Q: What does HSE06 on r²SCAN geometries give for an O atom (bonded to 1 In, 1 Ga and 1 Zn; 3.60 Å from the defect) at an O vacancy (charge 0; the missing O was bonded to 2 In and 1 Zn; nearest metals Zn at 1.7 Å, In at 1.8 Å, In at 2.3 Å, Ga at 3.2 Å and Ga at 3.2 Å) in a-InGaZnO4 model prepared by cooling at 270 K/ps (remark: such values missed their lab check; a learned potential made the glass)?
A: The NQCC C_Q for ¹⁷O is 5.37 MHz.